First-principles data

We ran r²SCAN+rVV10 on the reaction P=O + NH3 → P(NH2)-OH of one molecule with one P=O bond in phosphosilicate glass with one P to eight Si (modelled as Si32P4O74) (at one 1.46 Å bond picked as typical, with the attacked P bonded to O at 1.46, O at 1.55, O at 1.57 and O at 1.58 Å, and the double bond's O to 1 P, before the molecule comes) (remark: the glass is a bond-switching model) and found that its net Bader charge of the phosphorus atom under attack is 3.76 e and its AIM charge on the O of the double bond is -1.48 e.